DFT results

compound & symmetry & case & functional & result & lab value \\
\hline
AgCo & P-6m2 & - & r²SCAN & density of states within about 0.2 eV of the Fermi level 0.461 states/eV per atom; mean Fermi velocity 5.844 10⁵ m/s; spin polarisation near the Fermi level -45.60 %; largest spin moment on one atom 1.983 μB & - \\
RuCuAl4 & I422 & +0.5% uniaxial strain along [110] & GGA-PBE & density of states within about 0.2 eV of the Fermi level 0.512 states/eV per atom; energy relative to the unstrained cell 0.170 meV/atom; uniaxial stress, positive in tension 0.758 GPa & - \\
Ge2 Si2 W1 Zr3 & Pm, no. 6 & fixed WTi3Si2Ge2 cell & vdW-DF-cx & calculated band gap 0.00 eV & - \\
N4 Ta1 Ti2 W1 & P3m1, no. 156 & biaxially strained by +1.5% in the (0001) plane & GGA-PBEsol & density of states within about 0.2 eV of the Fermi level 0.415 states/eV per atom; energy relative to the unstrained cell 9.975 meV/atom; mean in-plane stress, positive in tension 10.64 GPa & - \\
Hf4 Sn1 Zr3 & Pmm2, no. 25 & - & GGA-PBE & volume 22.8 Å³ per atom & - \\
Al1 As2 B4 N3 & Cm, no. 8 & under an applied pressure of 4 GPa & rev-vdW-DF2 & calculated band gap 0.00 eV & - \\
Gd2 Pt3 Tb3 & P6_3/mcm, no. 193 & - & PBE+U & volume 24.6 Å³ per atom & - \\
YScIn2N4 & Cm & - & r²SCAN & mean electron effective mass 0.18 electron masses & - \\
ordered PbZr0.5Ti0.5O3 & I4/m, no. 87 & biaxially strained by -1.6% in the (001) plane & GGA-PBEsol & energy relative to the unstrained cell 6.466 meV/atom; mean in-plane stress, positive in tension -4.774 GPa & - \\
TlGaSeTe & - & sheet & GGA-PBEsol & calculated band gap 1.27 eV & - \\
As1 In1 La1 Zn2 & P4/nmm, no. 129 & - & WC & density of states within about 0.2 eV of the Fermi level 0.352 states/eV per atom & - \\
Ga1 In1 O3 & R32, no. 155 & biaxially strained by -0.75% in the (10-10) plane & GLLB-SC & calculated smallest direct gap 3.358 eV & unstrained Ga1 In1 O3 (β-Ga2O3 type, C2/m): band gap 3.3 eV (approximate) \\
InGaN2 & P63mc & at 8 GPa & GGA-PBEsol & volume 12.0 Å³ per atom & - \\
ordered YSc0.5In0.5N2 & P2/m, no. 10 & - & PET-MAD-S 1.6 (machine-learned potential) & bulk modulus 168 GPa & - \\
Mn1 O5 Si1 Zr1 & P-1, no. 2 & - & r²SCAN & net magnetic moment 0.00 μB per atom & - \\
CdZnO2 & P3m1 & +1.5% biaxial strain in the (0001) plane & MACE-MPA-0 (machine-learned potential) & lowest optical phonon at the zone centre (negative if imaginary) 70.88 cm⁻¹ & - \\